DFT results

formula; symmetry; functional; calculated widest gap near the Fermi level [eV]; calculated gap between filled and empty levels [eV]
GaAlAs₂; Cm, no. 8; revPBE; 1.267; 1.267